{"compound": "tetragonal Pb4GeTe5", "space_group": "I4, tetragonal", "system": "(110) facet, 14.2 Å film", "method": "hybrid DFT (HSE06)", "surface energy per unit area [J m-2]": 0.2}